Computed values

sodium orthothioborate (Na3BS3) (space group C2/c, no. 15), neutral vacancy on the B sublattice, 28-atom simulation cell, with respect to the elemental phases by SevenNet-l3i5 (machine-learned potential) → formation energy 2.23 eV
BeCdGe2As4 (space group I-4, no. 82), neutral As on the Cd site, 32-atom simulation cell, with respect to the elemental phases by SG4 (remark: doubtful: it includes the strain energy of another functional's geometry) → formation energy 1.66 eV
V11Mo (space group Immm, no. 71), neutral vacancy on the vanadium sublattice (site 1 of 5), 24-atom supercell, Mo-rich conditions by DFT-LDA (remark: doubtful: it includes the strain energy of another functional's geometry) → formation energy 3.29 eV
Hf3Rh3Ni2B (space group P-62m), neutral Ni-on-Hf antisite, 27-atom cell, from the pure elements by HSE (remark: doubtful: it includes the strain energy of another functional's geometry) → formation energy 2.84 eV
MnHfAs2 (space group P-3m1, no. 164), neutral C in an interstitial position, 32-atom simulation cell, with respect to the elemental phases by r²SCAN+rVV10 (remark: doubtful: it includes the strain energy of another functional's geometry) → formation energy 2.28 eV
CaMg2Pt9 (space group R-3m, no. 166), neutral vacancy on the Pt sublattice (12-fold site), 36-atom simulation cell, with respect to the elemental phases by GGA-PBEsol (remark: doubtful: it relaxed to a cell whose proportions differ from the given one's by over 8%) → formation energy 0.79 eV
La4SnAsS2 (space group P2/m, no. 10), neutral vacancy on the La sublattice (next to 1 As, 3 S and 2 Sn), 32-atom simulation cell, with respect to the elemental phases by HSE (remark: doubtful: it includes the strain energy of another functional's geometry) → formation energy 4.06 eV
GaAl2BP4 (space group P3m1), neutral B vacancy, 32-atom cell, from the pure elements by HSE (remark: doubtful: it includes the strain energy of another functional's geometry) → formation energy 1.04 eV
Al3PAsSb (space group P3m1, no. 156), neutral vacancy on the As sublattice (site 2 of 2), 48-atom simulation cell, with respect to the elemental phases by r²SCAN (remark: doubtful) → formation energy 4.17 eV
YTe2 (space group P4/nmm), neutral Te vacancy (5-fold site), 24-atom cell, Y-rich by vdW-DF-C09 (remark: doubtful: it includes the strain energy of another functional's geometry) → formation energy 1.87 eV
Pd3Au12In (space group P4/mmm, no. 123), neutral vacancy on the Pd sublattice (site 2 of 2), 32-atom simulation cell, with respect to the elemental phases by GGA-PBEsol → formation energy 0.83 eV
Mo2SiGe3 (space group Cm, no. 8), neutral vacancy on the Si sublattice, 36-atom simulation cell, with respect to the elemental phases by GAM (remark: doubtful: it includes the strain energy of another functional's geometry) → formation energy 4.49 eV
Ni2Se3 (space group R-3c, no. 167), neutral vacancy on the Se sublattice, 30-atom supercell, Ni-rich conditions by optB86b-vdW (remark: doubtful: it includes the strain energy of another functional's geometry) → formation energy 0.96 eV
RuOsTe4 (space group P2/m), neutral Te-on-Os antisite, 24-atom cell, from the pure elements by r²SCAN+rVV10 (remark: doubtful: it includes the strain energy of another functional's geometry) → formation energy 4.21 eV
In3Al3PSb5 (space group P3m1, no. 156), neutral P on the Al site (site 2 of 3), 36-atom simulation cell, with respect to the elemental phases by WC → formation energy 1.69 eV
TaNbW2C3 (space group R3m, no. 160), neutral vacancy on the W sublattice (3-fold site), 28-atom simulation cell, with respect to the elemental phases by PET-MAD-S 1.6 (machine-learned potential) → formation energy 2.69 eV
MgTiRh4Zn2 (space group P4/mmm), neutral Rh-on-Mg antisite, 32-atom cell, from the pure elements by SevenNet-0 (machine-learned potential) → formation energy 1.36 eV
Sr2MgS3 (space group P-3m1, no. 164), neutral Cu in an interstitial position, 24-atom simulation cell, with respect to the elemental phases by r²SCAN+rVV10 → formation energy 3.17 eV
MoSi7C8 (space group I-4m2), neutral C-on-Si antisite (site 2 of 2), 32-atom cell, from the pure elements by DFT-LDA (remark: doubtful: it includes the strain energy of another functional's geometry) → formation energy 4.50 eV
Pd3Bi2S2 (space group I213), neutral Pd vacancy, 28-atom cell, from the pure elements by r²SCAN → formation energy 1.13 eV
Mo4SSe4Te3 (space group Cm, no. 8), neutral Mo on the Se site (site 4 of 4), 24-atom simulation cell, with respect to the elemental phases by vdW-DF2 (remark: doubtful: it includes the strain energy of another functional's geometry) → formation energy 4.15 eV
Mg6CuGa2 (space group P-62m, no. 189), neutral vacancy on the Mg sublattice (12-fold site), 27-atom simulation cell, with respect to the elemental phases by mBEEF (remark: doubtful: it includes the strain energy of another functional's geometry) → formation energy 1.04 eV
CaCoNiGe2 (space group I-4m2, no. 119), neutral Ge self-interstitial, 25-atom simulation cell, with respect to the elemental phases by PET-OMat-S (machine-learned potential) → formation energy 2.71 eV
Pd8As2P (space group P-1, no. 2), neutral vacancy on the As sublattice, 33-atom simulation cell, with respect to the elemental phases by HSE (remark: doubtful: it includes the strain energy of another functional's geometry) → formation energy 2.30 eV